Calculated properties

At the HISS level, a tin atom occupying a silicon lattice site in β-silicon nitride (net spin 1 μB at charge -1 and 0 μB at charge -2) (remark: one charge is never the lowest (negative U); it has rearranged away from the named sites; such values missed their lab check) shows a Franck–Condon energy E_FC in final charge state -1, from the ground-state geometry of initial charge state -2 of 1.44 eV and a Franck–Condon energy E_FC in final charge state -2, from the ground-state geometry of initial charge state -1 of 2.87 eV.